Simulation summary

[rev-vdW-DF2] SiHCl adsorbed on Mo(110): d(Si_ads–Mo_surf), shortest = 2.46 Å, d(H_ads–Mo_surf), shortest = 1.83 Å, Si–H bond distance in the adsorbate = 1.71 Å, Si–Cl bond distance in the adsorbate = 2.07 Å